Calculated properties

crystal & space group & system & functional & remark & net moment [μB/atom] & measured \\
\hline
Co$_{2}$Ni$_{2}$Cu$_{3}$ & Imm2 & -0.5% uniaxial strain along [001] & r2SCAN & - & 0.71 & - \\
PdPt$_{6}$Ni$_{5}$ & Immm & - & r2SCAN & - & 0.58 & - \\
ordered MnGa$_{0.5}$Al$_{0.5}$ & P4/mmm & - & LDA & - & 0.95 & - \\
ordered Ta$_{0.75}$Nb$_{0.25}$Co$_{2}$Ga & Pm$\bar{3}$m & spins ferromagnetic & LDA & - & 0.32 & - \\
WV2S2Se4 & P3m1 & +3% shear strain between [11-20] and [1-100] & r²SCAN+D3(BJ) & - & 0.22 & - \\
FePd$_{2}$Cu & I4/mmm & spins up-up-down-down & rMGGAC & - & 0.00 & - \\
K$_{2}$MoOCl$_{5}$ & I4mm & -3% uniaxial strain along [100] & ωB97X & - & 0.11 & - \\
CrWTiHf$_{2}$N$_{5}$ & Imm2 & - & PBEsol & - & 0.18 & - \\
tetragonal H$_{2}$Mn & I4/mmm & 5 GPa & r2SCAN & not the ground state & 0.00 & - \\
NpSn3 & P4/mmm & +0.5% biaxial strain in the (100) plane & PBEsol & - & 0.00 & - \\
Fe$_{5}$Pt$_{3}$ & I$\bar{4}$m2 & at 1.5 GPa & MS1 & - & 1.94 & - \\
Fe$_{4}$O$_{5}$ & Cmcm & - & PBEsol & not the ground state & 1.56 & - \\
Fe$_{3}$Ge$_{2}$ & R$\bar{3}$m & spins up-up-down & TASK & - & 0.50 & Fe1.5Ge (alloy, Ni2In type, P63/mmc): saturation moment per atom 0.84 μB \\
Mn$_{3}$Si$_{2}$Te$_{6}$ & P$\bar{3}$1c & at 4.5 GPa & PBEsol & not the ground state & 0.85 & - \\
MnSO4 & Cmcm & - & SCAN & - & 0.83 & - \\
TlFeH$_{6}$ & R$\bar{3}$ & - & SCAN & not the ground state & 0.25 & - \\
BaIrGeO$_{6}$ & P312 & +1% biaxial strain in the (0001) plane & PBEsol & - & 0.20 & - \\
MgMnF$_{6}$ & P312 & - & WC & - & 0.38 & - \\
Hf$_{3}$TaFe$_{4}$ & P4/mmm & - & HSE06 & - & 0.17 & - \\
MnPt2Pd8 & C2/m & spins alternating (110) planes & PBEsol & - & 0.00 & - \\
Sn$_{3}$VSe$_{3}$Te$_{5}$ & P3m1 & on the lattice of Mo3VSe3Te5 & r²SCAN+rVV10 & - & 0.08 & - \\
MnNi$_{2}$In$_{3}$ & P4/mmm & at 4.5 GPa & PBEsol & - & 0.00 & - \\
Pd$_{3}$CoPtNi$_{5}$ & Pm & +3% biaxial strain in the (001) plane, other dimensions held & BEEF-vdW & - & 0.67 & - \\
Sr2TiRuO6 & Fm-3m & - & r2SCAN & - & 0.20 & - \\
Hf$_{2}$Pt$_{3}$Mn$_{3}$ & Pmmm & - & r2SCAN & - & 1.12 & - \\
Mn$_{3}$NiAl$_{4}$ & Fmmm & - & PBEsol & - & 0.71 & - \\
Fe$_{5}$Co$_{2}$Pd & I$\bar{4}$m2 & +1% biaxial strain in the (001) plane & r2SCAN & - & 2.23 & - \\
RuCo$_{2}$NiAl$_{4}$ & P4/mmm & - & HSE03 & - & 0.21 & - \\
SnV$_{2}$S$_{5}$Te & P3m1 & - & rev-vdW-DF2 & - & 0.15 & - \\
BaCrS$_{2}$ & P4/nmm & -3% biaxial strain in the (001) plane & TM & - & 0.99 & - \\
Fe$_{3}$PtCo$_{4}$ & P4/mmm & - & PBEsol & - & 1.91 & - \\
Y$_{2}$CoNi$_{3}$Si$_{4}$ & P$\bar{4}$m2 & +1% biaxial strain in the (100) plane & r2SCAN & - & 0.08 & - \\